Computed values

Formula; Symmetry; Functional; Result; measured
AgI3; R-3m; r2SCAN+rVV10; "mass density 5.31 g cm⁻³; energy of cohesion 1.98 eV per atom"; -
ICl; P21/c; r2SCAN+D4; "mass density 3.86 g cm⁻³; formation energy with respect to competing phases -5 meV atom⁻¹"; density 3.85 g/cm³ (298 K)